DFT results

* Cu4 Rh1 Y1 (#216): r²SCAN average Bader volume of Y 13.4 Å^3, average Bader volume of Rh 19.8 Å^3, average Bader volume of Cu 12.9 Å^3
* Cs3K(TeO3)2 (P-3m1): r²SCAN+rVV10 minimum Te–O interatomic distance 1.86 Å, minimum K–O interatomic distance 2.70 Å, minimum Cs–O interatomic distance 3.07 Å
* Mg3 Ni2 Y4 (#10): r²SCAN second-order elastic constant C44 36.4 GPa, second-order elastic constant C55 33.3 GPa, second-order elastic constant C66 24.8 GPa, second-order elastic constant C15 1.9 GPa, second-order elastic constant C25 5.6 GPa, second-order elastic constant C35 0.1 GPa
* Mn1 Mo1 O6 Ta1 (#102): r²SCAN+U volume 11.6 A^3/atom